- NpAsTe (P4/nmm), +3% uniaxial strain along [001]: DFT-HSE06 calculated band gap 0.00 eV
- NpI$_3$ (neptunium triiodide), ultrathin sheet: DFT-PBEsol (remark: doubtful) work function 4.53 eV
- Rb3TcO4 (I-42m), +2% uniaxial strain along [100], other dimensions held: DFT-HSE06 calculated smallest direct gap 2.561 eV, energy relative to the unstrained cell 1.431 meV/atom, uniaxial stress, positive in tension 1.245 GPa
- SrNiCuAu (Pm), -0.5% biaxial strain in the (100) plane: DFT-HSE06 density of states within about 0.2 eV of the Fermi level 0.277 states/eV per atom
- Y$_2$Cr$_2$C$_3$ (C2/m), -1% biaxial strain in the (001) plane: DFT-PBEsol volume 12.9 Å³/atom
- Si$_2$CGe (Pmc2$_1$), -1.5% biaxial strain in the (100) plane, other dimensions held: PBEsol+SOC calculated band gap 0.00 eV
- Na$_2$YAsO$_4$ (P2/m): optB88-vdW electron effective mass 0.45 m_e
- Au$_2$Bi$_3$ (P6$_3$/mmc): HISS density of states within about 0.2 eV of the Fermi level 0.389 states/eV per atom
- Nb$_2$BiS$_6$ (C2/m): DFT-PBEsol (remark: without LO-TO splitting) highest zone-center phonon 390 cm-1
- cubic trivanadium silicide: PBEsol+SOC density of states within about 0.2 eV of the Fermi level 1.532 states/eV per atom
- CdZn$_2$STe$_2$ (C222), -1% biaxial strain in the (001) plane: DFT-HSE06 volume 24.6 Å³/atom
- CsPbSiO$_3$F (P-6m2), on the lattice of CsPbCO3F: M05-2X calculated smallest direct gap 7.687 eV